Calculated properties

[DFT (r2SCAN)] YCo3 (10-11) [No. 166], Y-terminated, with Co beneath and, on the other side, Co-terminated, with Y beneath: mean specific surface energy = 1.63 J/m^2, azimuthally averaged mean surface stress (tensile > 0) = 2.8 N/m
[DFT (r2SCAN)] Nb2GaC (0001) [No. 160], Nb-terminated, with C beneath and, on the other side, Ga-terminated, with Nb and C beneath: mean specific surface energy = 2.44 J/m^2, azimuthally averaged mean surface stress (tensile > 0) = 0.7 N/m